Simulation summary

In₂Sb₂Se₂Te₃ (space group R-3m)
functional: HSE06
computed band gap E_g: 0.42 eV